Computed values

Bi2Te3O10 (C2/c) by r²SCAN => hole effective mass (harmonic mean over directions) 1.730 m_e